Computed values

Compound	Space group	Method	Reflectance at 450 nm [%]	Reflectance at 550 nm [%]	Reflectance at 633 nm [%]	Reflectance at 650 nm [%]
Ba₂Sc₂Sb₂P	#139	r2SCAN+rVV10	40	38	37	37
Mn₂Te₂Se	#166	r2SCAN+rVV10	31	37	43	44